{"compound": "rhombohedral CuGa4MnSe8", "space_group": "R3m", "system": "+4.5% biaxial strain in the (0001) plane", "method": "mBEEF", "net magnetic moment [μB/atom]": 0.28}
{"compound": "rhombohedral Co3Zn4", "space_group": "R-3m", "method": "HISS", "net magnetic moment [μB/atom]": 0.80}
{"compound": "tetragonal Mn7Pd9", "space_group": "I4/mmm", "method": "DFT (r2SCAN)", "remark": "not the ground state", "net magnetic moment [μB/atom]": 2.01}
{"compound": "orthorhombic Fe3Ir3Co8", "space_group": "Cmmm", "system": "-1.5% uniaxial strain along [010]", "method": "DFT-PBEsol", "net magnetic moment [μB/atom]": 1.39}
{"compound": "tetragonal RhNi3Cu4", "space_group": "I4/mmm", "system": "at 20 GPa", "method": "r2SCAN+rVV10", "net magnetic moment [μB/atom]": 0.24}
{"compound": "tetragonal Fe4Pd4Ni", "space_group": "I4/mmm", "method": "DFT (r2SCAN)", "net magnetic moment [μB/atom]": 1.58}
{"compound": "MnRu3Al2", "space_group": "P4/mmm", "method": "OFR2", "remark": "not the ground state", "net magnetic moment [μB/atom]": 0.37}
{"compound": "orthorhombic CoAg3Cu4", "space_group": "Pmm2", "method": "DFT-PBEsol", "net magnetic moment [μB/atom]": 0.14}
{"compound": "rhombohedral AuNdO2", "space_group": "R-3m", "method": "rMS-RPBEl", "net magnetic moment [μB/atom]": 0.74}
{"compound": "trigonal VPtSSe3", "space_group": "P3m1", "system": "on the lattice of TaPtSSe3", "method": "r2SCAN+D3(BJ)", "net magnetic moment [μB/atom]": 0.17}
{"compound": "tetragonal Fe2Co3Cu3", "space_group": "P-4m2", "system": "-1% uniaxial strain along [110]", "method": "DFT-PBEsol", "net magnetic moment [μB/atom]": 1.26}
{"compound": "tetragonal Hf3FeRh2", "space_group": "P4/mmm", "system": "-1.2% biaxial strain in the (001) plane", "method": "DFT (r2SCAN)", "remark": "doubtful", "net magnetic moment [μB/atom]": 0.21}
{"compound": "tetragonal Nb2MnRu3", "space_group": "P4/mmm", "method": "mBEEF", "remark": "not the ground state", "net magnetic moment [μB/atom]": 0.73}
{"compound": "trigonal HfVS3Te", "space_group": "P3m1", "system": "+1.5% biaxial strain in the (0001) plane", "method": "hybrid DFT (HSE06)", "remark": "doubtful: the k-mesh, or the interpolation on it, may be too coarse", "net magnetic moment [μB/atom]": 0.24}
{"compound": "rhombohedral MnPdTe", "space_group": "R3m", "method": "DFT (LDA)", "net magnetic moment [μB/atom]": 0.00}
{"compound": "triclinic C10H8Cl2CuI2N2", "space_group": "P-1", "system": "+1.5% uniaxial strain along [100]", "method": "HSE06+D3(BJ)", "net magnetic moment [μB/atom]": 0.04}